Computed values

| Crystal | Symmetry | System | Method | Remark | Result |
|---|---|---|---|---|---|
| TaTiMoPd | P4mm | in the HfTiMoPd lattice | r2SCAN meta-GGA | - | ⟨dNN⟩ 2.770 Å; average Ta-site bond length (14 nearest neighbors) 2.987 Å |
| PbZn7O8 | P3m1 | +4.5% biaxial strain in the (0001) plane, other dimensions held | r2SCAN meta-GGA | - | ⟨dNN⟩ 2.040 Å; shortest O–neighbor distance in the first coordination shell 1.997 Å; longest O bond length in the first coordination shell 2.099 Å |
| TiAu2 | I4/mmm | +1.2% shear, axes [100] and [001] | DFT (PBEsol) | - | ⟨dNN⟩ 2.775 Å; shortest Au–neighbor distance in the first coordination shell 2.775 Å; longest Au bond length in the first coordination shell 2.833 Å |
| CoNi7B4 | Amm2 | +2% strain along [001], no Poisson relaxation | DFT (PBEsol) | - | ⟨dNN⟩ 2.094 Å; shortest Ni–neighbor distance in the first coordination shell 2.110 Å; longest Ni bond length in the first coordination shell 2.702 Å |
| Hf2CrMn | Fm-3m | -3% strain along [111], no Poisson relaxation | DFT (PBEsol) | - | ⟨dNN⟩ 2.659 Å; shortest Cr–neighbor distance in the first coordination shell 2.664 Å; longest Cr bond length in the first coordination shell 2.733 Å |
| alpha-SnSe | Pnma | +2.4% shear strain between [100] and [010] | r2SCAN+rVV10 | - | ⟨dNN⟩ 2.755 Å; shortest Se–neighbor distance in the first coordination shell 2.755 Å; longest Se bond length in the first coordination shell 2.776 Å |
| Si5P | - | sheet | DFT (PBEsol) | - | ⟨dNN⟩ 2.372 Å; height difference Δz between the highest and lowest atoms 3.360 Å; a-axis lattice constant 3.487 Å; lattice parameter b 10.38 Å; average Si-site bond length (3 nearest neighbors) 2.441 Å |
| CoNi3Ge2 | P3m1 | on the lattice of PtNi3Ge2 | DFT (PBEsol) | - | ⟨dNN⟩ 2.407 Å; average distance from the Co site to its first coordination shell 2.574 Å |
| HfZrGa2 | I-4m2 | - | r2SCAN meta-GGA | - | ⟨dNN⟩ 2.649 Å |
| In2GaPBi2 | I-4m2 | +2.4% shear, axes [001] and [110] | r2SCAN meta-GGA | - | ⟨dNN⟩ 2.674 Å; shortest In–neighbor distance in the first coordination shell 2.623 Å; longest In bond length in the first coordination shell 2.885 Å |
| PbO | Cmce | on the lattice of SnO | r2SCAN+rVV10 | - | ⟨dNN⟩ 2.254 Å; average Pb-site bond length (4 nearest neighbors) 2.335 Å |
| SiGe4C3 | I-42m | +4.5% biaxial strain in the (100) plane, other dimensions held | HSE06 hybrid DFT | - | ⟨dNN⟩ 2.105 Å; shortest Ge–neighbor distance in the first coordination shell 2.062 Å; longest Ge bond length in the first coordination shell 2.337 Å |
| Mg6Te5Se | C2/m | +1.2% shear, axes [001] and [010] | HSE06 hybrid DFT | - | ⟨dNN⟩ 2.853 Å; shortest Te–neighbor distance in the first coordination shell 2.903 Å; longest Te bond length in the first coordination shell 3.054 Å |
| Lu2Zr2S7 | Fd-3m | in the La2Zr2S7 lattice | r2SCAN meta-GGA | - | ⟨dNN⟩ 2.648 Å; average Lu-site bond length (8 nearest neighbors) 3.020 Å |
| FeCoPI | - | sheet, +1% in-plane biaxial strain | r2SCAN meta-GGA | - | ⟨dNN⟩ 2.234 Å; height difference Δz between the highest and lowest atoms 2.639 Å |
| Sr2InBi5 | I4/mmm | in the Ca2InBi5 lattice | DFT (PBEsol) | - | ⟨dNN⟩ 3.449 Å; average Sr-site bond length (12 nearest neighbors) 3.454 Å |
| Sc5HfN6 | C2/m | -1.5% strain along [100], no Poisson relaxation | r2SCAN meta-GGA | - | ⟨dNN⟩ 2.220 Å; shortest Hf–neighbor distance in the first coordination shell 2.201 Å; longest Hf bond length in the first coordination shell 2.216 Å |
| TiTa2Nb6 | P-31m | in the TiTa2Mo6 lattice | r2SCAN meta-GGA | - | ⟨dNN⟩ 2.712 Å; average Nb-site bond length (14 nearest neighbors) 2.947 Å |
| SnTe | - | sheet | DFT (PBEsol) | - | ⟨dNN⟩ 2.885 Å; height difference Δz between the highest and lowest atoms 3.135 Å; a-axis lattice constant 4.475 Å; average Te-site bond length (5 nearest neighbors) 3.117 Å |
| YInHf2O7 | Imma | - | r2SCAN meta-GGA | doubtful: two programs disagree under PBEsol | ⟨dNN⟩ 2.103 Å; average Hf-site bond length (6 nearest neighbors) 2.062 Å |
| LaFeO3 | R-3c | spins up-up-down-down | DFT (PBEsol) | - | ⟨dNN⟩ 2.033 Å |
| Ti5Cu4Al | P4/mmm | in the Ti5Ru4Al lattice | r2SCAN meta-GGA | - | ⟨dNN⟩ 2.658 Å; average Cu-site bond length (8 nearest neighbors) 2.647 Å |
| Rb2NaFeBr6 | Immm | two-up, one-down spin sequence | DFT (PBEsol) | - | ⟨dNN⟩ 2.808 Å |
| Co5NiSn6 | Cmmm | on the lattice of Co5NiAl6 | r2SCAN meta-GGA | - | ⟨dNN⟩ 2.442 Å; average Sn-site bond length (8 nearest neighbors) 2.450 Å |
| Mg3Al2S6 | R3 | in the Mg3Al2Se6 lattice | HSE06 hybrid DFT | - | ⟨dNN⟩ 2.342 Å; average distance from the S site to its first coordination shell 2.450 Å |
| ZnSn2Se3 | I4/mmm | in the CdSn2Se3 lattice | r2SCAN meta-GGA | - | ⟨dNN⟩ 2.598 Å; average Zn-site bond length (6 nearest neighbors) 2.809 Å |
| HfNb3Si2Ge2 | Pm | +3.6% shear, axes [001] and [010] | r2SCAN meta-GGA | - | ⟨dNN⟩ 2.532 Å; shortest Hf–neighbor distance in the first coordination shell 2.632 Å; longest Hf bond length in the first coordination shell 2.787 Å |
| MnRhAsO | Pmmn | 90° magnetic spiral | DFT (PBEsol) | - | ⟨dNN⟩ 2.205 Å |
| Bi2CN2O2 | P-3m1 | in the Y2CN2O2 lattice | DFT (PBEsol) | - | ⟨dNN⟩ 1.818 Å; average Bi-site bond length (7 nearest neighbors) 2.368 Å |
| Sn3PbO8 | Pm | +2% equibiaxial strain in (001), other strain components zero | r2SCAN meta-GGA | - | ⟨dNN⟩ 2.125 Å; shortest Sn–neighbor distance in the first coordination shell 2.084 Å; longest Sn bond length in the first coordination shell 2.365 Å |
| Rh5Cu3 | Cmmm | in the Pt5Cu3 lattice | r2SCAN meta-GGA | - | ⟨dNN⟩ 2.676 Å; average Rh-site bond length (12 nearest neighbors) 2.706 Å |
| BaMnOsO6 | P312 | two-up, one-down spin sequence | DFT (PBEsol) | - | ⟨dNN⟩ 1.973 Å |